First-principles data

Formula	Symmetry	experimental value	Theory	Result
Zr4FeRh	I422	-	r²SCAN	theoretical density 7.42 g/cc; energy relative to competing phases 62 meV atom⁻¹; cohesion energy 5.76 eV per atom; total DOS at the Fermi energy 0.98 per eV per atom
Mn5Ga2Si	I4/mmm	-	r²SCAN	theoretical density 7.14 g/cc; energy relative to competing phases 47 meV atom⁻¹; cohesion energy 3.52 eV per atom; total DOS at the Fermi energy 0.45 per eV per atom
cubic Laves phase LuCo2	Fd-3m	-	r²SCAN	theoretical density 11.09 g/cc; energy relative to competing phases -22 meV atom⁻¹; cohesion energy 4.79 eV per atom; total DOS at the Fermi energy 1.10 per eV per atom
CsTe2S4	P2_1/c	-	r²SCAN	theoretical density 3.32 g/cc; energy relative to competing phases 92 meV atom⁻¹; cohesion energy 2.73 eV per atom
Tl4HfTe4	R-3	-	r2SCAN+rVV10	theoretical density 8.53 g/cc; energy relative to competing phases -7 meV atom⁻¹; cohesion energy 3.47 eV per atom
RbCrV2O7	P2/c	-	r²SCAN	theoretical density 4.24 g/cc; energy relative to competing phases 4 meV atom⁻¹; cohesion energy 5.56 eV per atom
rock-salt LiCl	Fm-3m	density = 2.068 g/cm³ (rock salt, 295 K, X-ray density), cohesive energy = 689.66 kJ/mol (298.15 K, atomisation enthalpy at 298 K)	r2SCAN+rVV10	theoretical density 2.15 g/cc; energy relative to competing phases -2022 meV atom⁻¹; cohesion energy 3.59 eV per atom
Bi3SbS6	P2_1/m	-	r2SCAN+rVV10	theoretical density 6.02 g/cc; energy relative to competing phases 32 meV atom⁻¹; cohesion energy 3.28 eV per atom
Na3Ca3AlAs4	P6_3mc	-	r²SCAN	theoretical density 3.12 g/cc; energy relative to competing phases -31 meV atom⁻¹; cohesion energy 3.28 eV per atom
Ga2Al4O8(O2)	Pnnm	-	r²SCAN	theoretical density 3.52 g/cc; energy relative to competing phases 111 meV atom⁻¹; cohesion energy 5.64 eV per atom
Sr3Rh4Pb13	Pm-3n	-	r²SCAN	theoretical density 10.56 g/cc; energy relative to competing phases -16 meV atom⁻¹; cohesion energy 3.56 eV per atom; total DOS at the Fermi energy 0.46 per eV per atom
CaCd2As2	P-3m1	density = 5.74 g/cm³ (CaAl2Si2 type, X-ray density, X-ray diffraction)	r2SCAN+rVV10	theoretical density 5.78 g/cc; energy relative to competing phases -87 meV atom⁻¹; cohesion energy 2.94 eV per atom